Simulation summary

Crystal	Symmetry	Theory	Energy relative to the P41212 structure [meV/atom]
alpha-quartz SiO$_{2}$	P3$_{2}$21, trigonal	revPBE	15.91